First-principles data

[r²SCAN+rVV10//rev-vdW-DF2] the reaction CH3CH2OH* → CH2CH2OH* + H* on Mo(110) precovered with 10.7 F per nm², 1.12 nm² cell (remark: not checked against measurements; the layer has a lower arrangement that the search missed): reaction energy (each species adsorbed separately) = -0.12 eV
[LAK on r²SCAN geometries] amorphous InGaZnO4 of low density (5.53 g/cm³), O atom (bonded to 2 In, 1 Ga and 1 Zn; 3.10 Å from the defect) at an O vacancy (charge +2; the missing O was bonded to 1 In, 1 Ga and 1 Zn; nearest metals Zn at 2.4 Å, In at 2.5 Å, Ga at 2.7 Å, Zn at 3.0 Å and In at 3.2 Å) (remark: such values missed their lab check; a learned potential made the glass): quadrupole coupling C_Q of ¹⁷O = -2.85 MHz
[r²SCAN-D4//ωB97X-D3(BJ)] the gas-phase ion-pair formation e⁻ + PbF → Pb⁺ + F⁻ + e⁻ (remark: not checked against measurements): thermochemical threshold energy at 0 K = 8.00 eV
[r²SCAN] cubic indium(III) oxide, vanadium substitutional on In, C2-symmetric In site, charge +2: displacement of V from the lattice site = 0.13 Å
[RPBE] Cu_2 cluster on the bare WC(0001) surface with W as the outermost layer, lowest form found, unreacted with the surface (remark: the same calculation in r2SCAN+rVV10 missed its lab check): binding energy per atom against isolated adatoms (positive if bound) = 0.00 eV, energy to detach one atom as an isolated adatom = 0.01 eV, energy per atom relative to the bulk metal = 0.13 eV, binding energy per atom against free atoms (positive if bound) = 2.91 eV
[r²SCAN+rVV10] rutile TiO2 with 3 Ge for Ti in 8 formula units, one quasi-random cell, stress-free, space group C2/m (remark: not checked against measurements): mean bond length of Ti = 1.945 Å, shortest bond of Ti = 1.891 Å, effective coordination number of Ti = 5.9, largest displacement of Ti from its ideal site = 0.12 Å, mean bond length of Ge = 1.901 Å, shortest bond of Ge = 1.877 Å
[r²SCAN+rVV10] otherwise H-passivated Si(110) surface, reaction Ge2H6(g) → Ge2H5* + H* (dissociative adsorption) at two bonded surface atoms (bare Si and bare Si), 1.25 nm² cell (remark: this method missed its lab check on barriers; other bonds change too; the product isn't quite the equation's): reverse barrier = 1.19 eV
[transition-state theory on rev-vdW-DF2//r²SCAN+rVV10] amorphous HfO2 with 6.7×10¹⁴ OH/cm², reaction Ru(tmm)(CO)3 → Ru(tmm)(CO)2* + CO (Ru(tmm)(CO)3 = tricarbonyl(trimethylenemethane)ruthenium) at a full inhibitor layer of (dimethylamino)trimethylsilane (bound by SiMe3(NMe2) + H* → SiC3H9* + C2H7N; 2.5 per nm²), less one molecule per cell,, 1.19 nm² cell, gas at 10 Pa (remark: not checked against measurements; an unconfirmed saddle; one patch of a glass that a learned potential made; the top may be a constrained point on the way into the layer; with estimated vibrations): log10 of the net rate per site in s⁻¹, ignoring competing reactions (150 °C) = -17.3, log10 of the net rate per site in s⁻¹, ignoring competing reactions (250 °C) = -14.1, log10 of the net rate per site in s⁻¹, ignoring competing reactions (350 °C) = -11.9
[RPBE + transition-state theory with a kT/h prefactor] host Zn-O bond close to the interface of an amorphous HfO2 film on amorphous InGaZn4O7, 0.2 Å into the amorphous HfO2 from interface 1, total charge 0, reaction: among the atoms of Zn-O + H2O, a step that breaks O-Hf and O-H and forms Ga-O, Zn-O, Zn-O, O-Hf and O-H (remark: one path at one site in one model; a more direct path may be much lower; not checked against measurements): log10 of the zero-point-corrected forward rate per second (at 125 °C) = 6.4, log10 of the zero-point-corrected forward rate per second (at 400 °C) = 9.3
[r²SCAN-D4/SMD//B3LYP-D4] the aqueous cleavage of the Si-O bond of SiF3-OAs(OH)2 (a cluster model of arsenic-doped oxide) by HF2⁻, 3 further explicit waters, etchant at 1 mol/L, associative path (remark: this method missed its lab check; in ωB97M-V/SMD it lies below a neighboring minimum, so is no barrier from that side): Gibbs energy of the fifth transition state relative to the separated reactants (3 H transfers, 25 °C) = -39.0 kJ/mol
[HSE] low quartz (silicon dioxide), Re substitutional on Si (Re_Si), charge -1, spin 2, about C2 symmetry, nucleus: O with 2 Si at 1.60 to 1.62 Å, 4.04 Å from the atom with the most spin, mean of 2 alike (remark: the ground state is unsure): principal ¹⁷O hyperfine value (smallest in size) = -0.61 MHz, principal ¹⁷O hyperfine value (middle in size) = -0.65 MHz, principal ¹⁷O hyperfine value (largest in size) = -1.32 MHz, core-polarization part of the isotropic ¹⁷O hyperfine coupling = 0.07 MHz
[binary-encounter-Bethe (BEB) theory on Hartree-Fock orbitals with an ωB97M-V threshold] gaseous TaFCl3, name: trichlorofluorotantalum (remark: not checked against measurements; Hartree-Fock's electronic state may differ from DFT's): electron-impact ionization rate coefficient (Maxwellian electrons, kT = 2 eV) = 2.8e-16 m³/s, electron-impact ionization rate coefficient (Maxwellian electrons, kT = 3 eV) = 2.2e-15 m³/s, electron-impact ionization rate coefficient (Maxwellian electrons, kT = 5 eV) = 1.5e-14 m³/s, electron-impact ionization rate coefficient (Maxwellian electrons, kT = 10 eV) = 8.6e-14 m³/s
[r²SCAN] (11-25)[1-100] symmetric tilt grain boundary of hcp Hf (remark: a lower structure may exist; may depend on the cell's size): shortest Hf-Hf distance = 2.82 Å
[PBE0-D3(BJ)//ωB97X-D3(BJ)] gas-phase dissociative electron attachment e⁻ + WF6(NHMe2) → WF5(NHMe2) + F⁻ (remark: not checked against measurements): thermochemical threshold energy at 0 K = 0.63 eV
[RPBE//rev-vdW-DF2] the reaction CH2CC* → CHCC* + H* on Si-terminated NiSi2(111) (remark: not checked against measurements): reaction energy (each species adsorbed separately) = 0.58 eV
[ωB97M-V//ωB97X-D3(BJ)] e + LaH2(NH2) → H + LaH(NH2)+ + 2e (dissociative ionization, gas phase) (remark: not checked against measurements): thermochemical threshold energy at 0 K = 8.14 eV
[r²SCAN] layered hexagonal phase of AlN with an indium cation fraction of 8.33%, constrained to stay flat, clamped to the wurtzite phase's (0001) plane at 0% biaxial strain, one quasi-random Al44In4N48 cell (remark: not checked against measurements): lattice constant a = 3.142 Å, lattice constant c = 4.544 Å
[ωB97M-V without VV10//ωB97X-D3(BJ)] gaseous Co(NO), name: nitrosylcobalt (remark: a ground state's spin is unsure; spin-contaminated; lacks the spin-orbit correction): dipole moment = 3.53 D
[RPBE] L12 scandium trialuminide, P substitutional on Sc (P_Sc) (remark: not checked against measurements): relaxation volume = 4.3 Å³, slope of the formation energy with tensile biaxial strain in the (001) plane (minimum over orientations) = -72 meV/%, slope of the formation energy with tensile biaxial strain in the (001) plane (maximum over orientations) = -17 meV/%, slope of the formation energy with tensile strain under uniaxial stress along [100] (minimum over orientations) = -30 meV/%, slope of the formation energy with tensile strain under uniaxial stress along [100] (maximum over orientations) = 16 meV/%
[PBE0-D3(BJ)] gas-phase reaction GaF3(NHMe2) → GaF3 + HNMe2: Ga-N distance to the leaving ligand in the reactant = 2.028 Å, total Wiberg-Mayer bond order to the leaving ligand = 0.45, relaxed force constant of the bond that breaks = 150 N/m, Bader charge on the leaving ligand in the reactant = 0.19 e, electronic dissociation energy to unrelaxed fragments = 217 kJ/mol
[LAK + a Boltzmann-Landauer line model] a polycrystalline CsCl-type RhAl interconnect line with no liner, trench twice as deep as wide, 295 K, diffuse walls, grains as long as the conductor is wide (remark: not checked against measurements; some of the line model's inputs missed their lab checks; the grain boundaries' resistance may not be converged): resistance per length (8 nm wide trench) = 6150 Ω/μm, resistance per length (10 nm wide trench) = 3210 Ω/μm, resistance per length (15 nm wide trench) = 992 Ω/μm, resistance per length (20 nm wide trench) = 435 Ω/μm, resistance per length (50 nm wide trench) = 33.6 Ω/μm
[HSE] HZO (space group #7), H interstitial defect (H_i), polar orthorhombic phase, Hf and Zr in alternate (001) planes, charge 0, spin 1/2, about C1 symmetry, nucleus: Zr with 7 O at 2.05 to 2.25 Å, 3.53 Å from the atom with the most spin (remark: not checked against measurements; this charge is never the stable one): quadrupole coupling eQVzz/h of ⁹¹Zr = -21.5 MHz, field-gradient asymmetry η = 0.35
[r²SCAN+rVV10] bare TiN(100) slab, MoF6 adsorbed on a full inhibitor layer of acetylacetone (enol) (bound by Hacac → C5H7O2* + ½ H2; 3.4 per nm²), less one molecule per cell,, 1.78 nm² cell: shortest distance from the molecule's F to the surface's Ti = 1.96 Å, height of the precursor's Mo above the undisturbed layer's top heavy atom = -1.0 Å, net Bader charge of the adsorbed molecule = -1.65 e
[HSE06 on r²SCAN+rVV10 geometries] antipolar orthorhombic Pbca ZrO2 with cation fractions of 6.25% gallium and 6.25% niobium, stress-free, one quasi-random Zr28Ga2Nb2O64 cell (remark: not checked against measurements): highest filled level relative to the polar Pca21 phase's (aligned at the anions) = -0.08 eV, lowest empty level relative to the polar Pca21 phase's (aligned at the anions) = -0.12 eV